First-principles data

Q: What does r2SCAN give for Al4S4TeSe (space group Cm)?
A: The mean electron mass is 0.70 electron masses.

Task: estimate the r2SCAN+D3(BJ)-ATM result for K2OsO2Br4 (space group I4/mmm).
Answer: volume 26.4 Å³ per atom